First-principles data

Formula	Space group	Functional	Remark	Formation energy per atom [eV per atom]
Al2AsSb	R3m	DFT-PBE	-	-0.31
hexagonal SSeW	#187	r2SCAN+rVV10	doubtful: it includes the strain energy of another functional's geometry	-0.77
tetragonal MnPtSn	#131	DFT-PBEsol	-	-0.20
cubic As₄La₃Pt₃	#220	PBEsol+SOC	doubtful: it includes the strain energy of another functional's geometry	-1.01
W2SeTe3	P3m1	MACE-MPA-0 (machine-learned potential)	doubtful: it includes the strain energy of another functional's geometry	-0.18
orthorhombic Fe₃Lu₂Si₅	#72	revPBE	-	-0.62
orthorhombic Fe₄Gd₃Ge₄	#71	PBE+U	-	-0.44
monoclinic AlAs₂Ga₅P₄	#8	DFT-PBE	doubtful: it includes the strain energy of another functional's geometry	-0.43